1. BH3 on the bare molybdenum (110) surface, adsorbed without dissociation, 0.89/nm²: r²SCAN+rVV10 (remark: this method missed its lab check) ΔE_ads relative to ½ B2H6(g) -2.10 eV
2. Ca-Si co-doped wurtzite GaN with 12.5% Ca and 12.5% Si on the cation sites, fully relaxed, single Ga36Ca6Si6N48 SQS, single domain: DFT-LDA (remark: the same calculation in r2SCAN+rVV10 missed its lab check) d33 4.2 pm/V, d31 -2.0 pm/V, d15 -4.4 pm/V, effective piezoelectric coefficient d33,f of a clamped film along c 2.86 pm/V
3. the reaction CH2NH* → CH2* + NH* on Si-terminated Mo3Si(110): rev-vdW-DF2 breaking C-N bond distance at the TS 2.30 angstrom, magnitude of the TS imaginary frequency with the slab atoms held fixed 407 cm^-1, net adsorbate charge at the transition state from Bader analysis -1.39 e, ZPE(TS) − ZPE(reactant state) -0.14 eV
4. reaction SnFI3(g) + e⁻ → SnFI2⁺(g) + I⁻(g) + e⁻: ωB97M-V//ωB97X-D3(BJ) (remark: not checked against measurements) minimum energy thermochemically required for the reaction at 0 K 7.54 eV
5. the gas-phase ligand exchange MoBr4 + Si2H6 → MoHBr3 + SiH3SiH2Br: transition-state theory with Eckart tunneling on ωB97M-V//ωB97X-D3(BJ) (remark: not checked against measurements) log10 rate constant (cm3 molecule-1 s-1, 100 °C, high-P limit) -27.2, log10 rate constant (cm3 molecule-1 s-1, 200 °C, high-P limit) -24.4, log10 rate constant (cm3 molecule-1 s-1, 300 °C, high-P limit) -22.5, log10 rate constant (cm3 molecule-1 s-1, 400 °C, high-P limit) -21.2
6. free-standing (111) slab of polar orthorhombic (Pca21) ZrO2 with 5 cation layers, polar axis: c, adsorbed H2O: 3 per face, cell area: 46 Å²: r²SCAN+rVV10 (remark: not checked against measurements) total energy of the corresponding bulk phase relative to the bulk m-phase (P21/c) 34.8 meV per cation
7. antipolar orthorhombic (Pbca) Hf0.5Zr0.5O2 with In on 12.5% of the cation sites and Nb on 12.5% of the cation sites, stress-free, one quasi-random Hf12Zr12In4Nb4O64 cell: HSE06 on r²SCAN+rVV10 geometries (remark: not checked against measurements) total energy difference with respect to the polar Pca2_1 polymorph -5.3 meV per formula unit
8. Ni substituting for Al at the Σ3 (112)[1-10] symmetric tilt grain boundary in NiAl with the CsCl structure, antisite atoms at a planar density of 1 per 0.80 nm²: RPBE (remark: not checked against measurements) ΔE_seg for the lowest-energy segregation site, bulk NiAl substitutional reference (negative = attractive) -0.40 eV